Relaxed structures from a DFT study of Ba on Sc's site in ScAl7N8 (Cm)

They can include metastable forms and reference structures, such as a clean host or a free molecule. Learned potentials proposed many of the starting structures, and made any amorphous part.

A periodic cell (Al28BaN32Sc3, charge +1), relaxed in HSE06:
64
Lattice="-5.0116 6.3218 5.4805 5.0116 6.3218 -5.4805 -5.0257 6.3218 -5.484" pbc="T T T"
Al -0.001 11.025 -8.193
N -0.652 9.458 -7.381
Al -2.526 9.48 -7.301
Al -2.44 12.643 -7.301
N -0.53 12.644 -7.308
Al -2.526 15.806 -7.302
N 2.017 6.322 -5.474
Sc 0.01 9.47 -5.496
N 2.051 9.494 -5.477
Sc -5.018 12.643 -5.489
N -2.956 12.644 -5.477
N -3.06 15.823 -5.451
N -2.553 6.321 -5.448
Al 0.066 6.322 -5.426
Al -5.023 9.509 -5.414
N -3.06 9.464 -5.45
Al -5.023 15.777 -5.414
N -0.536 7.819 -4.468
Al 2.546 7.939 -4.5
Al -2.399 7.973 -4.462
N -5.625 11.017 -4.493
Al -2.487 11.074 -4.549
N -0.604 11.133 -4.543
Al -2.487 14.213 -4.549
N -5.625 14.269 -4.492
N -5.667 8.122 -4.401
N -5.666 17.165 -4.401
Al -4.996 11.014 -2.752
Al 0.037 10.997 -2.826
Al -4.996 14.272 -2.751
N -3.086 4.725 -2.711
Al 0.035 4.768 -2.694
N 1.923 4.75 -2.687
Al -5.013 7.941 -2.713
N -3.086 7.918 -2.711
Al 0.035 7.875 -2.694
N 1.923 7.892 -2.687
N -3.109 11.016 -2.744
N -3.109 14.271 -2.744
N -0.799 12.643 -2.343
N -0.648 6.321 -1.921
N -5.664 9.507 -1.9
Al -7.328 12.644 -1.912
Al -2.68 12.643 -1.889
N -0.529 3.144 -1.81
Al -2.449 3.158 -1.809
Al -2.529 6.322 -1.826
Al -2.449 9.485 -1.808
N -0.529 9.499 -1.81
N -5.453 12.643 -1.824
Al -5 6.321 0.004
N -3.06 6.321 0.023
Sc -5.002 9.495 -0.016
N -2.961 9.471 0.005
Al -2.471 4.737 0.933
N -5.615 7.831 0.937
Al -2.471 7.905 0.933
Al -7.41 10.991 1.019
Al -2.466 11.026 0.981
N -5.548 11.146 1.012
Al -4.975 7.968 2.655
N -3.082 4.777 2.777
N -3.082 7.867 2.776
Ba -4.897 6.322 5.265

A periodic cell (Al28BaN32Sc3, charge +1), relaxed in DD-RSH-CAM:
64
Lattice="-5.0116 6.3218 5.4805 5.0116 6.3218 -5.4805 -5.0257 6.3218 -5.484" pbc="T T T"
Al -0.003 11.022 -8.192
N -0.653 9.456 -7.382
Al -2.525 9.48 -7.302
Al -2.441 12.643 -7.301
N -0.533 12.643 -7.308
Al -2.525 15.807 -7.301
N 2.021 6.321 -5.472
Sc 0.011 9.47 -5.497
N 2.052 9.495 -5.477
Sc -5.018 12.643 -5.489
N -2.955 12.643 -5.477
N -2.554 6.322 -5.449
Al 0.07 6.321 -5.422
Al -5.024 9.51 -5.412
N -3.058 9.465 -5.449
Al -5.024 15.776 -5.412
N -3.058 15.822 -5.448
N -0.537 7.819 -4.469
Al 2.547 7.944 -4.497
Al -2.395 7.975 -4.46
N -5.625 11.017 -4.492
Al -2.484 11.075 -4.548
N -0.602 11.134 -4.542
Al -2.484 14.211 -4.548
N -5.625 14.27 -4.492
N -5.669 8.127 -4.398
N -5.669 17.16 -4.398
Al -4.998 11.015 -2.752
Al 0.036 10.996 -2.828
Al -4.998 14.272 -2.752
N -3.086 4.723 -2.712
N 1.922 4.749 -2.687
Al 0.035 4.769 -2.697
Al -5.015 7.943 -2.712
N -3.086 7.919 -2.712
Al 0.035 7.874 -2.697
N 1.922 7.894 -2.687
N -3.111 11.018 -2.745
N -3.111 14.269 -2.745
N -0.8 12.643 -2.337
N -0.648 6.322 -1.922
N -5.665 9.509 -1.901
Al -7.33 12.643 -1.918
Al -2.684 12.643 -1.889
N -0.531 3.144 -1.812
Al -2.448 3.156 -1.809
Al -2.529 6.321 -1.83
Al -2.448 9.487 -1.809
N -0.53 9.499 -1.812
N -5.459 12.643 -1.822
Al -5 6.322 0.006
N -3.058 6.322 0.021
Sc -5 9.495 -0.016
N -2.959 9.47 0.003
Al -2.468 4.737 0.93
N -5.614 7.831 0.939
Al -2.468 7.906 0.93
Al -7.407 10.99 1.021
Al -2.465 11.021 0.983
N -5.549 11.146 1.012
Al -4.975 7.969 2.653
N -3.083 4.776 2.774
N -3.083 7.867 2.774
Ba -4.895 6.322 5.27
